First-principles data

short-circuited Mo(110)/Pca2_1-Hf0.5Zr0.5O2(001)/Mo(110) heterostructure, 8 cation planes thick, ordered alloy, bcc Mo strained to the oxide's in-plane lattice, abrupt single-domain model, P relative to fluorite (cubic), top Mo electrode with its interface plane replaced by Pt, P away from the top interface by r2SCAN+rVV10 (remark: not checked against measurements; an electrode reconstructed) → P⊥ (E = 0, mid-film structure, vs. cubic fluorite) 47.2 μC cm⁻², displacement field D in the middle of the film 45.3 μC cm⁻², out-of-plane lattice strain in the center of the film relative to bulk under the same in-plane strain 0.2 %
polar o-phase (Pca21) Hf0.5Zr0.5O2 (111) layer between two grounded Pt (111) contacts, 6 cation planes thick, ordered alloy, fcc Pt strained to fit the film, abrupt single-domain model, polarization counted from cubic fluorite, with Al in place of all the outermost cations and 1/2 O removed for each outermost cation at its top interface, polarized toward the top interface by r2SCAN+rVV10 (remark: not checked against measurements; an electrode reconstructed) → P⊥ (E = 0, mid-film structure, vs. cubic fluorite) 35.1 μC cm⁻², displacement field D in the middle of the film 36.6 μC cm⁻², out-of-plane lattice strain in the center of the film relative to bulk under the same in-plane strain 0.0 %